Simulation summary

rhombohedral SrCO3 [R3m], (11-20) in-plane biaxial strain of -0.75% by DFT (PBEsol) → strain energy 0.644 meV/atom, average in-plane normal stress (+ tensile, − compressive) -0.885 GPa
cubic Nb [Im-3m], -0.75% axial strain in the [001] direction by DFT (PBEsol) → ρλ figure of merit for basal-plane transport 3.852 10⁻¹⁶ Ω m², ρ × λ parallel to the c axis 3.788 10⁻¹⁶ Ω m², strain energy 0.542 meV/atom, uniaxial stress (tension positive) -1.260 GPa
FeSi [Pm-3m], -2% biaxial strain in the (111) plane by HSE06 hybrid DFT → density of states N(E) averaged over approximately EF ± 0.2 eV 0.065 states/eV per atom, strain energy 11.61 meV/atom, average in-plane normal stress (+ tensile, − compressive) -9.974 GPa
MgGe2O5 [Cmcm] by HSE06+BSE → RI at 589 nm (incl. excitons) 1.927
tetragonal SrYSi [P4/nmm] by DFT (PBEsol) → minimum optical phonon frequency ω_min at the Γ point (imaginary modes negative) 68.96 cm-1, phonon resistivity ρph perpendicular to c at room temperature 97.54 μΩ·cm, e-ph resistivity at room temperature (I ∥ c) 132.8 μΩ·cm, total EPC strength λ 0.605, electronic MFP λe (T = 300 K) 2.188 nm
tetragonal MgCdZn2S4 [I-42m], -0.75% axial strain in the [110] direction by DD-PBE0 → theoretical bandgap 3.5 eV
rhombohedral MnRu2Sb [R-3m] by r2SCAN meta-GGA → mean atomic volume 15 A^3/atom
rhombohedral Ba2PdSe [R-3m] by r2SCAN meta-GGA → theoretical bandgap 1.1 eV